Computed values

Calculations on a shorted KNbO₃-based FeCAP (P4mm phase, (001) orientation) with V(001) electrodes (16 cation planes thick, ending in NbO2 below and KO above, bcc V strained to fit the film, abrupt single-domain model, polarized away from the top interface, reached by spontaneous reversal from the opposite polarity) with r²SCAN+rVV10 (remark: not checked against measurements; the electrode is strained by up to 5.8%) yield an out-of-plane strain in the film's middle (relative to the bulk at the same in-plane lattice) of 0.3 %.
With r²SCAN+rVV10, we obtain for a shorted KNbO₃-based FeCAP (P4mm phase, (001) orientation) with Rh(001) electrodes (ferroelectric thickness 16 cation layers, lower face NbO₂, upper face KO, fcc rhodium contacts strained to match it, ideally abrupt interfaces, one domain, P toward the top contact after switching on its own from the opposite direction) (remark: not checked against measurements) an out-of-plane strain in the film's middle (relative to the bulk at the same in-plane lattice) of -0.2 % and a mean out-of-plane polar cation-anion offset in the bulk of 0.14 Å.
With r²SCAN+rVV10, we obtain for a shorted MIM structure with nickel-terminated NiAl(001) plates and a (001)-oriented P4mm PbZr₀.₅Ti₀.₅O₃ insulator (16 cation planes thick, ending in (Zr,Ti)O2 below and PbO above, ordered alloy, CsCl-type NiAl strained to fit the film, abrupt single-domain model, polarized away from the top interface) (remark: not checked against measurements) an out-of-plane strain in the film's middle (relative to the bulk at the same in-plane lattice) of -1.4 % and a mean out-of-plane polar cation-anion offset in the bulk of 0.42 Å.
Calculations on a shorted capacitor of wurtzite Zn0.67Mg0.33O (0001) between Ti(0001) electrodes (8 cation planes thick, ordered alloy with zigzag chains of the rarer cation, hcp Ti strained to fit the film, single domain) with r²SCAN+rVV10 (remark: not checked against measurements; an electrode reconstructed; an interface reacted) yield an out-of-plane strain in the film's middle (relative to the bulk at the same in-plane lattice) of 0.2 %.